Calculated properties

reaction Rh(C2H4)2(Cp)* → Rh(C2H4)2* + (Cp)* on Rh(211) precovered with 7.9 O per nm², A = 1.78 nm² | optB88-vdW//rev-vdW-DF2 (remark: the same calculation in rev-vdW-DF2 missed its lab check on clean surfaces' barriers; the layer rearranges into a higher form than its reference, and a lower one may exist; an adsorbate's ring lies on the surface, and has nearly left its metal; an adsorbed state may be short-lived; only an estimate, as no saddle converged) | activation barrier from the adsorbed reactant: 0.05 eV
amorphous indium-zinc oxide (1:2 In:Zn), O atom (neighbours Zn at 1.98 Å (which has 4 O), Zn at 1.99 Å (4 O), Zn at 2.02 Å (4 O), In at 2.15 Å (5 O)), quenched sample no. 4, free of defects | DFT-r2SCAN (remark: not checked against measurements; a learned potential made the glass) | initial-state O 1s binding-energy shift (relative to its element's mean in the defect-free film): 0.42 eV
(0001) face of beta-Si3N4 carrying 6.0 NH2 sites and 6.0 NH sites per nm², band of the bend of CH bonded to two C and Ru (mixed with the C-C stretch of CH bonded to two C and Ru; the 3rd highest in wavenumber of 4 such; 2 modes per cell) at the reacting site after the step N-H* + RuCp2 → N-Ru(C5H5)* + CpH, simulation cell of 1.5 nm² | rev-vdW-DF2 (remark: not checked against measurements; the product may have lower forms) | infrared intensity (per cell, field normal to the surface): 4.6 km/mol
AlAs:Mg (F-43m, [Mg] = 1.4×10²¹ cm⁻³, 6.25% of the Al sublattice), periodic dopants in charge state q = 0, undoped lattice parameters from r2SCAN, w/o SOC | LAK on r2SCAN geometries (remark: not checked against measurements) | Fermi level below the valence band edge: 0.190 eV | Fermi level below the conduction band edge: 2.329 eV
bare (10-10) surface of AlN, ordered monolayer of the alcohol C4H10O (R-OH → RO* + H*, R = butyl, H* on a surface anion), surface density 2.59 molecules per nm², 2 in each cell | rev-vdW-DF2 (remark: this kind of calculation missed its lab check; such changes were mostly too negative) | change in work function on coating (the step in the vacuum level, with no band bending): -1.14 eV
amorphous SiO2 with 4.1×10¹⁴ OH/cm², reaction O-H* + O-AlBr2* → (O)2AlBr* + HBr (later ligand exchange; following O-H* + AlBr3 → O-AlBr2* + HBr; the grafted Al is bonded to one O and one OH of the surface), surface supercell of 1.45 nm² | transition-state theory on HSE06-D3(BJ)//r2SCAN+rVV10 (remark: r2SCAN+rVV10 missed its lab check on barriers; one patch of a glass that a learned potential made; the products lie above the transition state) | log10 of the rate constant of crossing the barrier in s⁻¹ (100 °C): -4.4 | log10 of the rate constant of crossing the barrier in s⁻¹ (200 °C): -0.6 | log10 of the rate constant of crossing the barrier in s⁻¹ (300 °C): 1.9 | log10 of the rate constant of crossing the barrier in s⁻¹ (400 °C): 3.6
amorphous indium-zinc oxide (1:5 In:Zn), O atom (bonded to 1 In and 3 Zn; 3.60 Å from the defect) at interstitial H (charge -1; as H on metal; nearest metals Zn at 1.7 Å, Zn at 1.7 Å, Zn at 2.6 Å, In at 2.6 Å and In at 3.3 Å) | HSE06 on r2SCAN geometries (remark: such values missed their lab check; a learned potential made the glass; usually not the lowest form at this charge) | quadrupole coupling C_Q of ¹⁷O: 2.82 MHz
CoH(PF3)3(a) → Co(PF3)3(a) + H(a) on the Co(0001) facet | harmonic transition-state theory on RPBE//rev-vdW-DF2 (remark: a bond is so stretched that an adsorbate may be little more than its pieces; a ligand is bound by another atom than usual) | log10 of the backward rate constant in s⁻¹ (300 °C, per site at unit coverages): 11.0
amorphous indium-zinc oxide (2:1 In:Zn), O atom (bonded to 3 In and 1 Zn; 3.29 Å from the defect) at an O vacancy with one H 2.8 Å away (charge -1; as H on metal; the missing O was bonded to 3 In; the metals nearest to the vacant site are In at 1.4 Å, Zn at 2.0 Å, Zn at 2.4 Å, In at 2.5 Å and Zn at 3.2 Å) | DFT-r2SCAN (remark: such values missed their lab check; a learned potential made the glass; the structure isn't a minimum in HSE06; it may ionize in a larger cell; metals trap two of the electrons, and in HSE06 such forms are almost never as stable as charge +1) | quadrupole coupling C_Q of ¹⁷O: -2.51 MHz | field-gradient asymmetry η: 0.68
gallium aluminum phosphide (Ga3AlP4) (space group P-43m), N_i center, ordered alloy | DD-RSH-CAM (remark: a lower state may be missing; this method missed its lab check) | lowest stable charge: -1 e
reactant complex of the gas-phase ligand exchange Ir(hfac)(CO)2 + AlCl3 → IrCl(CO)2 + Al(hfac)Cl2, singlet; hfac: hexafluoroacetylacetonate | PW6B95-D3(BJ)//ωB97X-D3(BJ) (remark: not checked against measurements) | enthalpy at 298 K relative to the separated reactants: -57.3 kJ/mol
free-standing TiO2 in the rutile structure (P42/mnm, (110) slab, thickness = 6 cation layers), 2×1 cell, bare, 1 Hf_Ti per 38 Å² cell, dopants in the second cation layer | PBEsol on r2SCAN+rVV10 geometries (remark: not checked against measurements) | solution energy (taking up monoclinic HfO2 and giving off rutile TiO2): 0.519 eV per Hf | change on doping in the vacuum-level step (face near the dopants minus far face): 0.27 eV
aqueous cleavage of the Ge-Si bond of GeH2-Si on an edge of a ten-atom cage cut from silicon and capped with H, as on a (100) face, with Si elsewhere (a cluster model of SiGe) by water, 3 additional explicit water molecules, pure water, direct pathway without an adduct | LC-ωPBE-D3(BJ)/SMD//B3LYP-D4 (remark: this method missed its lab check; rough, as its top isn't a saddle; ωB97M-V's barriers for Ge and SiGe are far above those from measured etch rates) | Gibbs energy barrier at 25 °C (largest rise from the reactants or any minimum reached first): 193.9 kJ/mol | log10 of the Eyring rate per bond in s⁻¹ (25 °C, in pure water): -21.2
hafnium zirconium oxide (HfZrO4) (space group Pc), N_O-Ga_Hf complex, polar orthorhombic phase, Hf and Zr in alternate (001) planes, charge +3, spin 1/2, on the O site with 1 Hf and 2 Zr at a mean 2.11 Å, about C1 symmetry, nucleus: Ga with 4 O at 1.84 to 1.97 Å and 1 N at 1.93 Å, part of the defect, 1.93 Å from the atom with the most spin | r2SCAN on HSE06 geometries | quadrupole coupling eQVzz/h of ⁶⁹Ga: -32.1 MHz | net spin on the atom (in its Voronoi cell): 0.023 electrons
the reaction Ir(CH2CHCH2)3* → Ir(CH2CHCH2)2* + CH2CHCH2* on Ir(111) precovered with 1.9 CH2CHCH2 per nm², 1.61 nm² cell | harmonic transition-state theory on RPBE//rev-vdW-DF2 (remark: may be too fast, as any rise to the separated fragments isn't counted; the reactant is unbound in this method, so this means little) | log10 of the forward rate constant in s⁻¹ (200 °C): 11.9 | log10 of the forward rate constant in s⁻¹ (300 °C): 12.2 | log10 of the forward rate constant in s⁻¹ (400 °C): 12.5
Si–N bond cleavage in SiF3-N(CH3)2 (a cluster model of SiCN) by H3PO4 in aqueous solution, 3 additional explicit H₂O, etchant at 1 mol L⁻¹, associative reaction path | ωB97M-V/C-PCM//B3LYP-D4 (remark: this method missed its lab check; no saddle was found, so a constrained structure stands in for it) | Gibbs energy of the fourth transition state relative to the separated reactants (Si-N breaks, 25 °C): 7.3 kJ/mol
nickel at the Mo(110)//bcc Ta(110) coincidence interphase boundary, 1 solute per 0.63 nm², 9:8 surface unit cell match, twist angle 19.5°, Ta strain 1.1% and 1.1% | RPBE (remark: not checked against measurements; an idealized interface, with no sites tried inside the Ta; an atom of the conductor has entered the other material) | segregation energy from a substitutional site in bulk Mo (negative if bound) (most stable site): -1.17 eV
hexagonal GaN, Vac_N-O_N complex, overall spin moment 0 μB when the defect charge is +2, 1 μB when it is +1, metastable arrangement when it is +2 | HISS (remark: the pair isn't bound at some charges; such values missed their lab check) | vertical emission energy if radiative (electron capture at charge +2): 0.31 eV | vertical photoionization energy (electron release from charge +1): 1.96 eV | vertical emission energy if radiative (hole capture at charge +1): 2.10 eV | vertical photoionization energy (hole release from charge +2): 3.75 eV
scandium aluminum nitride (ScAl7N8) (space group Cm), Re_Al center, ordered compound, not a random alloy, Wyckoff site 2a, 4 × N at d_avg = 1.91 Å | DD-RSH-CAM | distance from the Re atom to its nearest neighbour, N (charge -2): 2.12 Å | displacement of the Re atom from the lattice site (charge -2): 0.37 Å | distance from the Re atom to its nearest neighbour, N (charge -3): 2.09 Å | displacement of the Re atom from the lattice site (charge -3): 0.45 Å
gaseous YCp(SH), name: (cyclopentadienyl)(sulfanyl)yttrium | ωB97M-V//ωB97X-D3(BJ) (remark: not checked against measurements) | adiabatic electron affinity: 0.86 eV
vacancy-compensated P21/c ZrO2 with 6.25 cation% Al and 1.56% of the O sites empty (dopants filling adjacent cation layers in sequence, layer normal along c of the polar phase), Zr30Al2O63 supercell, zero stress | r2SCAN+rVV10 (remark: not checked against measurements) | shortest edge of the pseudocubic cell: 5.127 Å | middle edge of the pseudocubic cell: 5.186 Å | longest edge of the pseudocubic cell: 5.313 Å
H interstitial near the amorphous HfO2/monolayer MoS2 interface, 0.4 Å into the monolayer MoS2 from interface 2, bonded to 1 O at charge +1, bonded to 1 S at charge -1, Fermi level at the VBM of monolayer MoS2, against H2 molecules | HSE06+D3(BJ) (remark: one site in one model; not checked against measurements) | formation energy (charge +1): -2.83 eV | formation energy (charge 0): 1.46 eV | formation energy (charge -1): 3.19 eV
GaSb-I, Vac_Sb-Be_Ga complex, Cs-symmetric defect, net charge 0 | PBEsol at r2SCAN's lattice | mean distance from Be to 3 Sb neighbours (for the defect's Be, 64-site cell, one k-point): 2.416 Å
Ce in place of Zn at the 180° domain wall on (21-30) in wurtzite ZnO, an IDB* with a kink every 2½ cells, whose step moves those kinks, charge +2, one defect per 89 Å² of wall | r2SCAN+rVV10 (remark: one structure has almost no gap) | shortest bond of Ce (at its best place at the wall): 2.11 Å | Bader charge of Ce (at its best place at the wall): 2.31 e | shortest bond of Ce (in its preferred domain): 2.12 Å | Bader charge of Ce (in its preferred domain): 2.30 e